ωB97X-V gives the product complex of the gas-phase ligand exchange Mo(N(CH3)2)4 + BH3 → MoH(N(CH3)2)3 + BH2N(CH3)2 (in the singlet electronic state) a Mo-N distance (bond that the reaction breaks) of 2.27 Å, a Mo-N Mayer bond order (bond that the reaction breaks) of 0.40, a B-H distance (bond that the reaction breaks) of 3.76 Å, a B-H Mayer bond order (bond that the reaction breaks) of 0.00, a Mo-H distance (bond that the reaction forms) of 1.71 Å and a Mo-H Mayer bond order (bond that the reaction forms) of 0.92.
HSE06 (relaxed in HSE06) gives F on O's site in amorphous Ga-Zn oxide (Ga:Zn = 1:1) (at an O site originally bonded to Ga at 1.79 Å, Zn at 1.90 Å, Zn at 1.95 Å, Fermi level at the conduction band minimum, against ½F2 and ½O2) (remark: a learned potential made the glass; not checked against measurements; one site in one model) a formation energy (charge +1) of -0.25 eV.
r2SCAN on r2SCAN+rVV10 geometries gives an O vacancy at the 180° domain wall on (10-10) in wurtzite ZnO (zigzag inversion domain boundary (IDB*), charge state q = +2, one defect per 101 Å² of wall, planar wall motion) (remark: not checked against measurements; uncorrected for its images' field, which can attract the wall) a barrier for the wall to step through the defect (easier direction) of 0.861 eV, a barrier for the wall to step through the defect (harder direction) of 1.348 eV, a highest overall climb for the wall to pass the defect (easier direction) of 1.750 eV and a highest overall climb for the wall to pass the defect (harder direction) of 1.850 eV.
r2SCAN+rVV10//rev-vdW-DF2 predicts that atomic N adsorbed on Ru(0001) precovered with 1.3 PhEt per nm² (1.59 nm² cell, PhEt: ethylbenzene) (remark: the same calculation in rev-vdW-DF2 missed its lab check on clean surfaces) has a formation energy (against NH3(g) and H2(g)) of -0.39 eV.